Calculated properties

Calculations on FePd8 (space group I4/mmm) with SevenNet-l3i5 (machine-learned potential) (remark: without LO-TO splitting) yield a top optical phonon of 193 cm⁻¹.